With r2SCAN meta-GGA, we obtain for cubic GaInCa$_{6}$O$_{2}$ (space group Fm-3m, no. 225) (remark: doubtful: the cell and its end members may not have kept one structure) a mixing energy relative to Ca$_{3}$InO and Ca$_{3}$GaO in the Pm-3m structure of 2.677 meV/atom.